formula; case; functional; remark; lowest unoccupied energy level of the slab relative to vacuum after the reaction step and removal of any gaseous product [eV]
Si(111), with one H on each top Si atom; etch step (*Si)3Si• + HCl(g) → (*Si)3SiCl + H(g) (the dangling bond taking Cl from HCl), 1.15 nm² cell; r2SCAN+rVV10; its k-points omit Γ, so the gap may be too wide; -3.83
amorphous SiO2 with 4.1 OH per nm²; "etch step (*O)2Si(OH)2 + H2O(g) + H2O(g) → (*O)Si(OH)3 + *OH + H2O(g) (H2O breaking the Si-O back bond, with a second H2O as the proton's relay; once the site has reacted with 1 H2O), at the Si that starts bonded to O at 1.61, O at 1.63, O at 1.63 and O at 1.63 Å, whose 1.63 Å bond breaks, 1.45 nm² cell"; HSE06-D3(BJ)//r2SCAN+rVV10; "one patch of a glass that a learned potential made; one site of one small amorphous model; the surface is metastable, as it has a lower form"; -1.78
hydrogen-terminated germanium (110) with one Ge-H bond per top-layer atom; etch step (*Ge)(*GeH)2GeF + HF(g) + HF(g) → (*Ge)(*GeH)GeF2 + *GeH2 + HF(g) (HF breaking the Ge-Ge chain bond, with a second HF as the proton's relay), supercell cross-section 1.36 nm²; r2SCAN+rVV10; its k-points omit Γ, so the gap may be too wide; -3.23